Calculations on Hf3S5Se (Cm) with PET-MAD-S 1.6+D3(BJ) (machine-learned potential) yield a Hill-averaged shear modulus GH of 22.41 GPa, a polycrystalline Young's modulus (Hill) of 54.97 GPa and a Hill-averaged Poisson ratio of 0.227.

Calculations on CO2 (P42/mnm) (under an applied pressure of 4 GPa) with rev-vdW-DF2 yield a Hill-averaged shear modulus GH of 10.25 GPa, a polycrystalline Young's modulus (Hill) of 27.68 GPa, a c11 of 34.20 GPa, a c12 of 30.01 GPa and a c13 of 26.08 GPa. Measurements on CO2 (solid, Pa-3) at ambient pressure find a Young's modulus of 13.12 GPa (80 K).

Calculations on MnCo5 (Cmmm) with PET-OMat-S (machine-learned potential) yield a Hill-averaged shear modulus GH of 73.64 GPa, a polycrystalline Young's modulus (Hill) of 183.3 GPa, a Hill-averaged Poisson ratio of 0.244, a polycrystalline longitudinal sound velocity of 5.011 km/s, an aggregate shear-wave velocity VS of 2.915 km/s and a Debye temperature derived from elastic moduli of 430.8 K.

Calculations on Ag4Cu3Al (I4/mmm) with PET-OMAD-S (machine-learned potential) yield a Hill-averaged shear modulus GH of 40.75 GPa, a polycrystalline Young's modulus (Hill) of 110.2 GPa, a c11 of 161.9 GPa, a c12 of 101.5 GPa, a c13 of 112.2 GPa and a c33 of 142.8 GPa.

With PET-OMat-S (machine-learned potential), we obtain for ScIn3C3 (P63/mmc) a Hill-averaged shear modulus GH of 62.03 GPa, a polycrystalline Young's modulus (Hill) of 155.8 GPa, a c11 of 225.4 GPa, a c12 of 98.90 GPa, a c13 of 46.97 GPa and a c33 of 155.0 GPa.

Calculations on CaCu2In (R-3m) with MACE-MPA-0 (machine-learned potential) yield a Hill-averaged shear modulus GH of 17.88 GPa, a polycrystalline Young's modulus (Hill) of 45.54 GPa, a c11 of 101.2 GPa, a c12 of 56.47 GPa, a c13 of 16.69 GPa and a c33 of 22.52 GPa.

Calculations on SrScFe4Ge4 (C2/m) with MACE-MPA-0 (machine-learned potential) yield a Hill-averaged shear modulus GH of 39.31 GPa, a polycrystalline Young's modulus (Hill) of 100.5 GPa, a Hill-averaged Poisson ratio of 0.279, a polycrystalline longitudinal sound velocity of 4.430 km/s, an aggregate shear-wave velocity VS of 2.453 km/s and a Debye temperature derived from elastic moduli of 320.0 K.

With PET-MAD-S 1.6 (machine-learned potential), we obtain for vacancy-ordered double perovskite Rb2SeBr6 (Fm-3m) a Hill-averaged shear modulus GH of 5.99 GPa, a polycrystalline Young's modulus (Hill) of 15.56 GPa, a c11 of 17.25 GPa, a c12 of 10.76 GPa, a c44 of 9.02 GPa and a Hill-averaged Poisson ratio of 0.299.